{"formula": "Al(hfac)(CH3)2 adsorbed on Rh(100)", "case": "hfac: hexafluoroacetylacetonate", "xc": "RPBE//rev-vdW-DF2", "remark": "the same calculation in rev-vdW-DF2 missed its lab check", "adsorption energy E_ads (negative = bound) [eV]": 0.16, "ΔE_form, energy zero set by solid Al and CH₄, H₂O, HF and H₂ gases [eV]": 11.21}
{"formula": "Si-Cl bond scission by NH₃ in the halogen-etched Si model cluster Si(SiH₃)₃-Cl in water", "case": "3 further explicit waters, etchant at 1 mol/L, associative path", "xc": "PBE0-D3(BJ)/SMD//B3LYP-D4", "remark": "this method missed its lab check; no saddle was found, so a constrained structure stands in for it", "Gibbs free energy change ΔG on going from the separated reactants to the second TS (Si–Cl scission) at 25 °C [kJ/mol]": 41.4}
{"formula": "amorphous In-Zn oxide (In:Zn = 2:1)", "case": "Zn atom (bonded to 4 O at 1.90 to 2.05 Å), defect-free, quenched sample 7", "xc": "LAK on r2SCAN geometries", "remark": "such values missed their lab check; a learned potential made the glass", "⁶⁷Zn NQCC (C_Q) [MHz]": 34.8}
{"formula": "amorphous Al3O3N", "case": "reaction Al-O + H2 → Al-H + H-O of one molecule with one Al-O bond, mean over 2 typical bonds", "xc": "r2SCAN on r2SCAN+rVV10 geometries", "remark": "barely checked against measurements; a learned potential made the glass; probably about 0.2 eV too low, to judge by coupled cluster on molecules; the search is unsure in glasses with a metal; the molecule may have easier ways to react; at some sites the attacked bond doesn't fully break", "transition state energy ETS (referenced to the free gas and pristine glass) [eV]": 2.63}
{"formula": "a-InGaZnO₄ cooled at a rate of 270 × 10¹² K/s", "case": "Ga atom (bonded to 4 O; 3.25 Å from the defect) at interstitial H (charge +1; as a hydroxyl; nearest metals Zn at 2.3 Å, Zn at 2.5 Å, Ga at 2.7 Å, Ga at 3.0 Å and In at 3.0 Å)", "xc": "LAK on r2SCAN geometries", "remark": "such values missed their lab check; a learned potential made the glass", "⁷¹Ga NMR quadrupolar coupling parameter C_Q [MHz]": -23.1}
{"formula": "amorphous multicomponent oxide with In, Ga and Zn cations in a mole ratio of 3:2:1", "case": "In atom (with a share of the trapped electrons; neighbours O at 2.15, 2.24 and 2.32 Å; nearest metal Ga at 2.67 Å; 4.01 Å from the defect) at interstitial H (charge -1; as a hydroxyl; nearest metals Ga at 2.4 Å, In at 2.7 Å, Ga at 2.8 Å, Ga at 3.0 Å and Ga at 3.0 Å)", "xc": "HSE06 on r2SCAN geometries", "remark": "such values missed their lab check, which had only other elements; a learned potential made the glass; metals trap two of the electrons, and in HSE06 such forms are almost never as stable as charge +1", "¹¹⁵In quadrupole coupling C_Q (eQV_zz/h) [MHz]": -448, "asymmetry ηQ of the quadrupole coupling tensor": 0.46}
{"formula": "the gas-phase reaction Ru(chd)(CO)2 + Si(OH)2(OSiH3)2 → RuH(OSi(OH)(OSiH3)2)(chd)(CO)2", "case": "second reactant: a molecular model of a geminal silanol; surface modeled: silica; chd: 1,3-cyclohexadiene", "xc": "ωB97X-D3(BJ)", "remark": "the new group bends back onto the metal, which a surface may not allow", "Hirshfeld charge at the Ru center of the product [e]": 0.33}
{"formula": "3C-GaP", "case": "complex of gallium-site zinc and gallium-site magnesium, charge -1, spin 1/2, about Cs symmetry", "xc": "PBEsol on HSE06 geometries", "remark": "probably depends on the cell's size", "net spin magnetization summed over all Ga sites [electrons]": 0.10, "net spin magnetization summed over all Mg sites [electrons]": 0.03, "net spin magnetization summed over all P sites [electrons]": 0.85, "net spin magnetization summed over all Zn sites [electrons]": 0.03}
{"formula": "O vacancy near the interface of m-HfO₂(001) on a-SiO₂", "case": "6.0 Å into the amorphous SiO2 from interface 1, total charge 0, reaction: Si-Si + HF → Si-F + H-Si", "xc": "RPBE", "remark": "one path at one site in one model; not checked against measurements", "EIS − E(site⁰) − E(HF, gas) [eV]": 0.15, "apparent reaction barrier measured from the isolated neutral site and gaseous HF [eV]": 1.93, "relative energy of the final state (zero: separated neutral site and HF gas molecule) [eV]": -0.64}
{"formula": "normal Si-O bond close to the Si(001)/HfSiO₄ interface", "case": "0.1 Å into the Si from interface 1, the upper (001) face of Si against HfSiO4, total charge 0, reaction: Si-O + H2 → Si-H + H-O", "xc": "HISS + transition-state theory with a kT/h prefactor", "remark": "one path at one site in one model; not checked against measurements", "log10(kf/s⁻¹) with zero-point energy correction at 125 °C": -15.0, "log10(kf/s⁻¹) with zero-point energy correction at 400 °C": -3.3, "log10 k_−1 (k_−1 in s⁻¹, reverse step, ZPE-corrected) at 125 °C": -0.4, "log10 k_−1 (k_−1 in s⁻¹, reverse step, ZPE-corrected) at 400 °C": 5.2}
{"formula": "B on Si's site with added H near the interface of HfO2/SiO2 on Si0.75Ge0.25(001) strained to Si", "case": "0.0 Å into the Si0.75Ge0.25 from interface 1, the upper (001) face of Si0.75Ge0.25 against SiO2", "xc": "DFT (r2SCAN)", "remark": "one site in one model; not checked against measurements", "defect passivation energy with a reservoir of H₂ molecules and a mid-gap Fermi level in Si₀.₇₅Ge₀.₂₅ (negative for an exothermic reaction) [eV]": -0.69}
{"formula": "wurtzite InN", "case": "nitrogen-site carbon, neutral, 1 unpaired electron, 1e20 defects/cm³", "xc": "r2SCAN + T-matrix and Boltzmann transport", "remark": "this method missed its lab check; leaves out scattering by the defect's spin or reorientation; rough, as its electronic state depends on the k-points; sensitive to a small gap between the defect's levels", "lattice thermal conductivity perpendicular to the c axis at 300 K [W/m·K]": 53.2, "lattice thermal conductivity along the c axis at 300 K [W/m·K]": 62.6}
{"formula": "8-cation-layer free-standing (100) slab of NaCl-type GaN (Fm-3m)", "case": "2×2 cell, with 2 H2O taken up on each face per 36 Å² cell", "xc": "r2SCAN+rVV10", "remark": "not checked against measurements; it may have no barrier to the lower form; sensitive to the arrangement of H; only metastable", "abs. face-to-face vacuum-level offset [eV]": 0.00, "ionisation potential shift relative to the clean slab (measured from the bulk valence band maximum, averaged over the two faces) [eV]": -3.39}
{"formula": "the aqueous oxidation of the Si-C bond of Si(OH)2F-CH2SiH3 (a cluster model of SiC or SiCO) by peracetic acid", "case": "3 further explicit waters, etchant at 1 mol/L, multistep oxidation", "xc": "PBE0-D3(BJ)/SMD//B3LYP-D4", "remark": "this method missed its lab check; in ωB97M-V/SMD it lies below a neighboring minimum, so is no barrier from that side", "ΔG‡(TS1) vs. separated reactants (Si–O formation + H transfer, 25 °C) [kJ/mol]": 59.9}
{"formula": "3C-SiC (F-43m) with Tl on 3.12% of the Si sites (1.5×10²¹ cm⁻³)", "case": "periodic array of neutral dopants, at the undoped r2SCAN lattice, no spin-orbit coupling", "xc": "LAK on r2SCAN geometries", "remark": "not checked against measurements; its carriers are neither clearly free nor bound", "ΔEC on doping (host-core aligned) [eV]": 0.143, "band-unfolding weight of the CBM state [%]": 94, "CBM weight on Tl [%]": 3.0, "conduction-band-edge spin splitting ΔEc (minority − majority) [eV]": 0.001}
{"formula": "gaseous C3H6AsN (SMILES C[As](C)C#N)", "case": "from the crystal with space group P-1, 2 formula units per primitive cell", "xc": "rev-vdW-DF2", "permanent electric dipole moment (μ) [D]": 4.56, "harmonic wavenumber of the lowest-frequency vibrational mode [cm-1]": 116, "As-C bond length (avg.) [Å]": 1.973}
{"formula": "gas-phase dissociative ionization e⁻ + Ni(NMe2)2 → Ni(NMe2) + NMe2⁺ (rearranged) + 2 e⁻", "xc": "ωB97M-V//ωB97X-D3(BJ)", "remark": "not checked against measurements; a ground state's spin is unsure", "thermochemical onset at 0 K [eV]": 8.56}
{"formula": "Ti₂AlN", "sg": "P6₃/mmc", "case": "lithium in an interstitial position", "xc": "RPBE on r2SCAN geometries", "remark": "not checked against measurements", "heat of solution of Li from bulk lithium [eV]": 1.89}
{"formula": "(1̄11) surface of monoclinic HfO₂, originally clean, then Cl-substituted (O replaced by 2 Cl, 0.8 per nm²)", "case": "recoil ejection of HfCl from the surface, kick along the outward normal to the group HfCl as a whole with ligands that it shared with its neighbours, which has 6 Hf-O and 1 Cl-Hf bonds to the surface and whose Hf lies 2.45 Å below the highest atom, 1.31 nm² cell at 0 K, one trajectory after a recoil of 19.76 eV", "xc": "r2SCAN molecular dynamics", "change in potential energy ΔU at t = 288.62 fs [eV]": 14.23}
{"formula": "amorphous gallium-zinc oxide (1:5 Ga:Zn)", "case": "O atom (bonded to 1 Ga and 2 Zn; 3.77 Å from the defect) at interstitial H (charge -1; as a hydroxyl; nearest metals Zn at 2.2 Å, Zn at 2.4 Å, Zn at 2.4 Å, Zn at 2.4 Å and Zn at 2.8 Å)", "xc": "HSE06 on r2SCAN geometries", "remark": "such values missed their lab check; a learned potential made the glass; it may ionize in a larger cell; metals trap two of the electrons, and in HSE06 such forms are almost never as stable as charge +1; includes a lasting rearrangement of the glass", "¹⁷O QCC (C_Q) [MHz]": 5.66}
{"formula": "additional N atom in a-Ta₄N", "case": "in one cell, at the most stable site, with nearby atoms Ta 2.08, Ta 2.10, Ta 2.22, Ta 2.31, Ta 2.39, Ta 2.39 Å away, without zero-point energy", "xc": "PBEsol on rescaled r2SCAN geometries", "remark": "not checked against measurements; a learned potential made the glass", "dissolution energy per atom from gaseous N₂ at the most stable site [eV]": -2.89}
{"formula": "O out-diffusion at the Ni/Si-terminated NiSi(010) surface", "case": "axes b < a < c, the most weakly bound atom of an adsorbed layer of 5.2 O atoms/nm² (3 per cell), with the others left on the surface, from its most stable site up to 2.15 Å deep to that on the surface", "xc": "BEEF-vdW on rescaled rev-vdW-DF2 geometries", "remark": "not checked against measurements; a whole plane shifted sideways, so it may depend on the slab's size; metastable, as a structure with a displaced host atom lies lower; a lower route may have been missed", "Ea (overall, without ZPE) [eV]": 0.32}
{"formula": "Ga/La co-doped rocksalt AlN with 12.5% Ga and 12.5% La on the cation sites", "case": "stress-free, one quasi-random Al36Ga6La6N48 cell", "xc": "HSE06 on r2SCAN+rVV10 geometries", "remark": "not checked against measurements", "E_VBM − E_VBM(wurtzite), aligned at the anions [eV]": 0.17, "shift of the conduction band minimum from its wurtzite-phase value, referenced to the anions [eV]": -0.35}
{"formula": "(101)-oriented alpha-cristobalite SiO₂ with 4.9 Q3 Si-OH surface sites per nm²", "case": "band of the C-H stretch of CH bonded to two C and Hf (4 modes per cell) at the reacting site after the step O-H* + Hf(MeCp)2Me(OMe) → O-Hf(MeCp)Me(OMe)* + MeCpH, 1.6 nm² cell", "xc": "DFT (PBEsol)", "remark": "such values missed their lab check in r2SCAN+rVV10; the product may have lower forms", "intensity-weighted band center in the harmonic approximation [cm-1]": 3131}
{"formula": "amorphous gallium-zinc oxide (2:1 Ga:Zn)", "case": "O atom (bonded to 2 Ga and 1 Zn; 3.89 Å from the defect) at an O vacancy (charge +2; the missing O was bonded to 2 Ga and 1 Zn; nearest metals Zn at 2.6 Å, Zn at 3.0 Å, Ga at 3.1 Å, Ga at 3.2 Å and Ga at 3.6 Å)", "xc": "HSE06 on r2SCAN geometries", "remark": "such values missed their lab check; a learned potential made the glass", "¹⁷O QCC (C_Q) [MHz]": 5.90}
{"formula": "antipolar orthorhombic (Pbca) Hf0.5Zr0.5O2 with Cr on 12.5% of the cation sites and compensating vacancies on 3.12% of the O sites", "case": "stress-free, one quasi-random Hf14Zr14Cr4O62 cell", "xc": "HSE06 on r2SCAN+rVV10 geometries", "remark": "not checked against measurements", "calculated energy gap (counting any defect levels) [eV]": 4.21}
{"formula": "Ge dangling bond backed by Si_2Ge, with added Cl, in the interface region of SiO₂ on a strain-relaxed Si₀.₂₅Ge₀.₇₅(001) substrate", "case": "1.4 Å into the Si0.25Ge0.75 from interface 1", "xc": "DFT (r2SCAN)", "remark": "one site in one model; the site was built around H, so may be tight; a lower structure may be missing; not checked against measurements", "binding energy of Cl relative to a free Cl atom (positive if bound), charge state 0 before and after binding [eV]": 3.07, "energy released on binding a free Cl atom when EF lies at the top of the Si₀.₂₅Ge₀.₇₅ valence band [eV]": 3.07, "Cl binding energy relative to the gas-phase atom (positive when bound, EF midway between the VBM and CBM of Si₀.₂₅Ge₀.₇₅) [eV]": 3.07, "binding energy with respect to free atomic chlorine for a Fermi level at the Si₀.₂₅Ge₀.₇₅ conduction-band edge (positive means favourable) [eV]": 2.88}
{"formula": "lanthanum and vanadium co-doped HfO₂, monoclinic P21/c polymorph, 3.12% and 3.12% of cation sites respectively", "case": "stress-free, one quasi-random Hf30LaVO64 cell", "xc": "r2SCAN+rVV10", "remark": "not checked against measurements", "shortest axis of the pseudocubic unit cell [Å]": 5.099, "intermediate pseudocubic lattice constant [Å]": 5.194, "pseudocubic long-axis length [Å]": 5.257}
{"formula": "diamond-cubic Ge", "sg": "Fd-3m", "case": "Bi on Ge's site next to a vacancy of Ge, at the measured lattice, charge -2, spin 1/2, about Cs symmetry, nucleus: Ge with 3 Ge at 2.44 to 2.45 Å and 1 Bi at 2.73 Å, 4.62 Å from the atom with the most spin, mean of 2 alike", "xc": "hybrid DFT (HSE06)", "remark": "probably depends on the cell's size; sensitive to the k-mesh; the isotropic part lacks core polarization", "isotropic ⁷³Ge hyperfine constant [MHz]": -2.68, "uniaxial part (A∥ − A_iso)/2 of the Ge-73 hyperfine tensor [MHz]": -1.36}
{"formula": "non-crystalline In₂O₃", "case": "In atom (bonded to 5 O; 2.97 Å from the defect) at interstitial H (charge -1; as a hydroxyl; nearest metals In at 2.4 Å, In at 2.5 Å, In at 2.7 Å, In at 2.9 Å and In at 2.9 Å)", "xc": "HSE06 on r2SCAN geometries", "remark": "such values missed their lab check, which had only other elements; a learned potential made the glass; it may ionize in a larger cell; metals trap two of the electrons, and in HSE06 such forms are almost never as stable as charge +1; includes a lasting rearrangement of the glass", "¹¹⁵In quadrupole coupling C_Q (eQV_zz/h) [MHz]": 229}
{"formula": "diffusion of the interstitial N along the Σ5 (310)[001] symmetric tilt grain boundary in CsCl-type NiAl", "xc": "DFT (PBEsol)", "remark": "not checked against measurements", "barrier height for diffusive migration along [001] [eV]": 0.37, "barrier height for diffusive migration along [13̄0] [eV]": 1.40, "migration barrier along the easiest direction, referenced to bulk [eV]": -0.14, "migration barrier in the easiest direction minus the bulk's, plus the segregation energy [eV]": -1.41}
{"formula": "ordered Hf₀.₅Zr₀.₅O₂", "sg": "Pc", "case": "complex of hydrogen in an interstitial position and hafnium-site tungsten, polar orthorhombic phase, Hf and Zr in alternate (001) planes, charge -2, C1 symmetry, local vibrational mode: the 3rd highest of 3", "xc": "DFT (r2SCAN)", "remark": "may lie within the host's longitudinal optical band", "¹⁶O → ¹⁸O isotope shift of the harmonic frequency for a nearby O atom [cm-1]": -4.3}